DFT results

Within r2SCAN, L12 GaFe$_{3}$ (No. 221) (-1% (001) biaxial strain) is found to have a magnetic moment per atom of 1.81 Bohr magnetons per atom.
Within optB88-vdW+U, rhombohedral MoV$_{2}$TaO$_{6}$ (No. 146) (remark: doubtful: the run may have ended in a false, metastable or unconverged electronic or spin state) is found to have a magnetic moment per atom of 0.48 Bohr magnetons per atom.
MnNi2 (C2/m) was studied in BEEF-vdW (remark: not the ground state), where its magnetic moment per atom equals 1.55 Bohr magnetons per atom.
hexagonal InMn (No. 191) (uniaxial [11-20] strain of +2%) was studied in HSE12, where its magnetic moment per atom equals 2.09 Bohr magnetons per atom.
Within AM05, monoclinic AgCo$_{2}$Zr$_{2}$ (No. 12) is found to have a magnetic moment per atom of 0.08 Bohr magnetons per atom.
MnAsS4 (C2/m) was studied in MS-PBEl, where its magnetic moment per atom equals 0.38 Bohr magnetons per atom.
Within PBEsol+SOC, monoclinic CrBi$_{2}$CuO$_{6}$ (No. 12) is found to have a magnetic moment per atom of 0.24 Bohr magnetons per atom.
monoclinic Ge$_{2}$MnTe$_{4}$ (No. 12) was studied in r2SCAN+rVV10, where its magnetic moment per atom equals 0.53 Bohr magnetons per atom.
Within MS-B86bl, cubic ZnCo$_{4}$Sc (No. 216) is found to have a magnetic moment per atom of 0.89 Bohr magnetons per atom.
Within PBEsol+SOC, A-type gadolinium oxide (shear strain of +1.12% between the [1-100] and [0001] directions) is found to have a magnetic moment per atom of 2.78 Bohr magnetons per atom.
Within r2SCAN, infinite-layer NiLaO$_{2}$ (-2.4% (001) biaxial strain) is found to have a magnetic moment per atom of 0.22 Bohr magnetons per atom.
Within HSE06, tetragonal Pt$_{2}$PdFe (No. 123) (uniaxial [110] strain of -1.5%) is found to have a magnetic moment per atom of 1.26 Bohr magnetons per atom.
Within LDA, rutile VO2 (P42/mnm) (at 5 GPa) is found to have a magnetic moment per atom of 0.00 Bohr magnetons per atom.
Within PBEsol+SOC, tetragonal Cu$_{2}$NbTi$_{3}$ (No. 123) (keeping the Ti$_{3}$NbPd$_{2}$ lattice) is found to have a magnetic moment per atom of 0.17 Bohr magnetons per atom.
Within r2SCAN+rVV10, wolframite-type NiMoO4 (P2/c) (-1% biaxial strain in the (001) plane) (remark: not the ground state) is found to have a magnetic moment per atom of 0.33 Bohr magnetons per atom.
Within HSE06, LiPr2O3H (Immm) is found to have a magnetic moment per atom of 0.57 Bohr magnetons per atom.
Within LDA, Ti2Cu3Ga (P4/mmm) is found to have a magnetic moment per atom of 0.00 Bohr magnetons per atom.
hexagonal CoRh$_{2}$Mo$_{3}$ (No. 187) (at 4 GPa) was studied in SCAN, where its magnetic moment per atom equals 0.16 Bohr magnetons per atom.
Within PBEsol+SOC, rhombohedral SnCoF$_{6}$ (No. 148) is found to have a magnetic moment per atom of 0.37 Bohr magnetons per atom.
cubic Au$_{3}$Ti (No. 221) was studied in LDA, where its magnetic moment per atom equals 0.36 Bohr magnetons per atom.
Within r2SCAN, Ir2NiAu2 (R-3m) is found to have a magnetic moment per atom of 0.15 Bohr magnetons per atom.
Within WC, lanthanum chromium oxide (R3̄c) (remark: not the ground state) is found to have a magnetic moment per atom of 0.60 Bohr magnetons per atom.
Within HSE06, tetragonal In$_{2}$MnSc$_{3}$ (No. 123) (remark: doubtful: the run may have ended in a false, metastable or unconverged electronic or spin state) is found to have a magnetic moment per atom of 0.60 Bohr magnetons per atom.
Within PBEsol, cubic AgNiTe (No. 216) (keeping the NiCuTe lattice) is found to have a magnetic moment per atom of 0.00 Bohr magnetons per atom.
Within PBEsol, trigonal Mn$_{2}$SrSb$_{2}$ (No. 164) (remark: not the ground state) is found to have a magnetic moment per atom of 1.34 Bohr magnetons per atom.
tetragonal Cu$_{2}$PdNi$_{5}$ (No. 139) was studied in WC, where its magnetic moment per atom equals 0.36 Bohr magnetons per atom.
Within HSE06, trigonal MoWNbO$_{9}$ (No. 156) is found to have a magnetic moment per atom of 0.08 Bohr magnetons per atom.
Within r2SCAN, CeTeH (P63/mmc) is found to have a magnetic moment per atom of 0.33 Bohr magnetons per atom.
cubic Ru$_{4}$Cr$_{3}$V (No. 229) was studied in WC, where its magnetic moment per atom equals 0.76 Bohr magnetons per atom.
Within r2SCAN, orthorhombic FeAl (iron monoaluminide) (No. 74) is found to have a magnetic moment per atom of 1.09 Bohr magnetons per atom.
tetragonal Rh$_{4}$Fe$_{3}$Ge (No. 123) (at 8 GPa) was studied in HSE06, where its magnetic moment per atom equals 1.65 Bohr magnetons per atom.
cubic InIrMn$_{2}$ (No. 216) was studied in r2SCAN (remark: not the ground state), where its magnetic moment per atom equals 2.03 Bohr magnetons per atom.